Calculated properties

With r2SCAN+rVV10, we obtain for a free-standing (111) film of 5 cation layers cut from polar orthorhombic (Pca21) Hf0.5Zr0.5O2 (polar axis c, Hf and Zr in alternate planes, at -1.5% biaxial strain, with 1 × (OH⁻ added on the positive face and H⁺ added on the negative face) per 44 Å² cell) (remark: not checked against measurements) a d_avg(OH–cation) for 2-fold coordination at the positive polar surface of 2.24 Å and a mean net charge from Bader analysis of OH with 2 cation neighbours on the polarisation's positive face of -0.69 e.